Simulation summary

r2SCAN gives Y3RhZn8 in R3m a hyperbolic window width of 0.00 eV and a mean ε2 over 800–2500 nm (interband only, no Drude term) of 44.

r2SCAN predicts that SrLaAg4 in Immm has a hyperbolic window width of 0.00 eV and a mean ε2 over 800–2500 nm (interband only, no Drude term) of 31.

r2SCAN predicts that Ca5MgGa4 in P4/mmm has a hyperbolic window width of 0.00 eV and a mean ε2 over 800–2500 nm (interband only, no Drude term) of 26.

r2SCAN gives BaPt6Si4 in P1 a hyperbolic window width of 0.00 eV and a mean ε2 over 800–2500 nm (interband only, no Drude term) of 40.

r2SCAN predicts that La4RuCu in C2/c has a hyperbolic window width of 0.00 eV and a mean ε2 over 800–2500 nm (interband only, no Drude term) of 51.

r2SCAN gives Sc5Rh6Cu in Immm a hyperbolic window width of 0.00 eV and a mean ε2 over 800–2500 nm (interband only, no Drude term) of 40.

r2SCAN predicts that La2ZnAl3 in P63/mmc has a hyperbolic window width of 0.00 eV and a mean ε2 over 800–2500 nm (interband only, no Drude term) of 47.

r2SCAN predicts that LaCuGaGe2 in I-4m2 has a hyperbolic window width of 0.00 eV and a mean ε2 over 800–2500 nm (interband only, no Drude term) of 30.

r2SCAN predicts that LaYAuZn in P4mm has a hyperbolic window width of 0.00 eV and a mean ε2 over 800–2500 nm (interband only, no Drude term) of 42.

r2SCAN gives Cu5Zn3 in P4/mmm a hyperbolic window width of 0.00 eV and a mean ε2 over 800–2500 nm (interband only, no Drude term) of 9.3.

r2SCAN gives UAu2Sn in I4/mmm a hyperbolic window width of 0.00 eV and a mean ε2 over 800–2500 nm (interband only, no Drude term) of 48.

r2SCAN predicts that FeNi9Ga2 in P4/mmm has a hyperbolic window width of 0.00 eV and a mean ε2 over 800–2500 nm (interband only, no Drude term) of 59.

r2SCAN gives CuAgZn2 in P4/mmm a hyperbolic window width of 0.00 eV and a mean ε2 over 800–2500 nm (interband only, no Drude term) of 17.

r²SCAN+rVV10 gives La2PTe in R3m a hyperbolic window width of 0.42 eV and a mean ε2 over 800–2500 nm (interband only, no Drude term) of 5.6.